First-principles data

NbMnO₄ (space group Cc, No. 9) by r2SCAN+U → formation energy per atom -2.6 eV atom⁻¹
Li7SbS2 (space group Imm2) by r2SCAN+rVV10 → atomic volume 17 Å³/atom
MgSrPF (space group P6₃mc, No. 186) by DFT-r2SCAN → formation energy per atom -2.3 eV atom⁻¹
AlTiSc₂ (space group P3m1, No. 156) by DFT-r2SCAN (remark: the magnetic order is undecided) → maximum local magnetic moment 0.97 μB, μ_0M 0.09 T, absolute spin polarisation at the Fermi level 36 %
CuNi3O4 (space group Cmmm) by r2SCAN+U (remark: the magnetic order is undecided) → maximum local magnetic moment 1.66 μB, μ_0M 0.00 T, energy change from FM to the most stable non-FM ordering -113 meV per magnetic atom
AlBaNaO₃ (space group C2/c, No. 15) by DFT-HSE06 → calculated min. direct gap 4.80 eV
Pt₃Ru₂V₅ (space group P4/mmm, No. 123) by DFT-r2SCAN → atomic volume 14 Å³/atom
GaVTi (space group P6₃/mmc, No. 194) by a learned potential, on a structure that the potential relaxed and DFT didn't → equilibrium volume V_0 from ML force field relaxation only (no DFT relaxation) 14.86 Å³/atom, MLIP formation energy (MLIP-relaxed structure, no DFT relaxation) -0.355 eV atom⁻¹, ΔE_MLIP vs. competing phases (MLIP-relaxed, not DFT-relaxed) 9 meV atom⁻¹
PdNi₂Co₁₅ (space group P3̄1m, No. 162) by DFT-r2SCAN → atomic volume 11 Å³/atom
GeMoO₄ (space group P2₁/c, No. 14) by DFT-r2SCAN → theoretical density 6.27 g cm⁻³, E_hull (compound itself excluded from the hull) 62 meV atom⁻¹, E_coh per atom 5.38 eV atom⁻¹, electronic density of states at the Fermi level N(E_F) 0.12 per eV per atom
HfGdLiO₄ (space group Pbcm, No. 57) by DFT-r2SCAN → total magnetic moment per atom 0.0 μ_B/atom
V₂AlO₅ (space group C2/c, No. 15) by r2SCAN+U → rigidity modulus 85 GPa, tensile modulus 221 GPa